{"compound": "interstitial H at the Σ9 (221)[1-10] symmetric tilt grain boundary in fluorite CoSi2", "system": "solute concentration per unit boundary area: 0.79 nm⁻²", "method": "PBEsol + Landauer transport", "remark": "the same calculation in r2SCAN missed its lab check on pure metals' clean boundaries; may not be converged", "ΔRA relative to the clean boundary [fΩ m²]": 0.020, "RA product [fΩ m²]": 1.91, "mean electron reflectance [%]": 61.0, "G/A (Landauer) [×10¹⁵ S/m²]": 0.3195}
{"compound": "glassy Al₂O₃", "system": "one H2O molecule", "method": "transition-state theory on rev-vdW-DF2 on r2SCAN+rVV10 geometries", "remark": "not checked against measurements; a learned potential made the glass; may hold only below about 10^-6 Pa; for the intact gas, which may also react with the glass; may be too low, as a cell with no path isn't counted; uncertain by an order of magnitude or more; a real film may be far more permeable; in some cells the gas reacts beyond the saddle, or a lower path may be missing", "log10 of the permeability in mol/(m s Pa) (dilute gas, 25 °C, median from one cell)": -56.4}
{"compound": "fluorine–sodium neutral-atom pair in isolation", "system": "lowest-energy state found, zero impact parameter, as a function of c.m. collision energy", "method": "scalar-relativistic CCSD(T)", "remark": "not checked against measurements", "closest-approach distance at 1000 eV [angstrom]": 0.3061, "closest-approach distance at 3000 eV [angstrom]": 0.1751}
{"compound": "wurtzite AlN with Be on 16.7% of the cation sites and Zr on 16.7% of the cation sites", "system": "stress-free, one quasi-random Al32Be8Zr8N48 cell, single domain", "method": "r2SCAN+rVV10", "frozen-ion piezoelectric constant e33 [C/m²]": -0.52, "internal-strain contribution to the piezoelectric constant e33 [C/m²]": 2.86, "C33 (clamped-ion) [GPa]": 425}
{"compound": "AlN", "system": "substitutional C on the N site neighboring H at an interstitial site, charge -1, spin 1/2, about Cs symmetry, nucleus: Al with 4 N at 1.85 to 1.90 Å, 4.06 Å from the atom with the most spin, mean of 2 alike", "method": "HSE06", "remark": "this charge is never the stable one; the isotropic part lacks core polarization", "²⁷Al isotropic hyperfine coupling constant [MHz]": 15.0, "²⁷Al dipolar hyperfine coupling b (A∥ = a_iso + 2b) [MHz]": 1.09}
{"compound": "gas-phase dissociative ionization e⁻ + FeCpH(CO)2 → FeH(CO)2 + Cp⁺ + 2 e⁻", "method": "ωB97M-V//ωB97X-D3(BJ)", "remark": "not checked against measurements; the double hybrid and the other functionals disagree; a ground state's spin is unsure", "Eth (thermochemical, 0 K) [eV]": 12.27}
{"compound": "formation of PtF* and HF* from PtF₂* and H* on the Si-terminated (011) facet of PtSi (unit cell with b < a < c)", "method": "r2SCAN+rVV10//rev-vdW-DF2", "remark": "the same calculation in rev-vdW-DF2 missed its lab check; a lower minimum lies just before the saddle; only an estimate, as no saddle converged; further bonds break past the saddle", "reaction barrier referenced to the separately adsorbed reactants [eV]": 0.97}
{"compound": "O vacancy in the vicinity of the a-SiO₂/a-Al₂O₃ interface", "system": "a-SiO₂ side, 0.5 Å from interface 1, local coordination 1 Al + 1 Si, Fermi level at the valence band maximum of a-Al₂O₃, O₂ molecule reference", "method": "HISS", "remark": "one site in one model; not checked against measurements", "formation energy (q = +2) [eV]": 0.07, "formation energy (q = +1) [eV]": 3.46, "formation energy (q = 0) [eV]": 5.59}